zircon-type ScVO4 in I41/amd, No. 141, substitutional P impurity at the vanadium site, 1 in 6 | LDA (remark: doubtful: it includes the strain energy of another functional's geometry) | substitution energy -0.11 eV
Mo2Sb3 in C2/m, No. 12, substitutional Sn impurity at the Sb site (site 3 of 3), 1 in 18 | PBEsol | substitution energy 0.02 eV
Ba3Pb5 in Cmcm, No. 63, substitutional As impurity at the Pb site (11-fold site), 1 in 20 | LDA (remark: doubtful: it includes the strain energy of another functional's geometry) | substitution energy -0.33 eV
Pt3B in P2221, No. 17, substitutional Al impurity at the B site, 1 in 8 | PBEsol | substitution energy 0.25 eV